Calculations on Zr2NbCo2 (space group Immm, #71) with r2SCAN meta-GGA yield a density of states within about 0.2 eV of the Fermi level of 0.850 states/eV per atom.